| compound | space group | system | functional | remark | result |
|---|---|---|---|---|---|
| GaPbBi2 | Fm-3m | on the lattice of GaSnBi2 | DFT-r2SCAN | doubtful | average DOS within approximately ±0.2 eV of the Fermi level 0.620 states/eV per atom; Fermi velocity averaged over the Fermi surface 9.870 10⁵ m/s |
| Al4Ru2CoCu | Amm2, orthorhombic | - | DFT-PBEsol | - | average DOS within approximately ±0.2 eV of the Fermi level 0.305 states/eV per atom; spin polarisation of the electronic states near the Fermi level -1.75 %; maximum site-projected spin moment 0.181 μ_B |
| Pd6NiAg | P4/mmm, tetragonal | +1% uniaxial strain along [001], other dimensions held | WC | - | average DOS within approximately ±0.2 eV of the Fermi level 1.531 states/eV per atom; spin polarisation of the electronic states near the Fermi level -40.19 %; maximum site-projected spin moment 0.797 μ_B |
| ordered LaCuAl0.5In0.5Ga2 | Pmm2, orthorhombic | +1.5% biaxial strain in the (100) plane | r2SCAN+D4 | - | average DOS within approximately ±0.2 eV of the Fermi level 0.271 states/eV per atom |
| ZrTa3Al2 | Fmm2, orthorhombic | - | DFT-r2SCAN | - | average DOS within approximately ±0.2 eV of the Fermi level 0.468 states/eV per atom |
| Hf3TaMn4 | P4/mmm, tetragonal | - | DFT-PBEsol | - | average DOS within approximately ±0.2 eV of the Fermi level 1.028 states/eV per atom; spin polarisation of the electronic states near the Fermi level -19.12 % |
| Mg3TaAu4 | P4/mmm, tetragonal | - | BLYP | - | average DOS within approximately ±0.2 eV of the Fermi level 0.429 states/eV per atom |
| La2AlSi | Amm2 | -4.5% biaxial strain in the (010) plane | DFT (LDA) | - | average DOS within approximately ±0.2 eV of the Fermi level 0.754 states/eV per atom |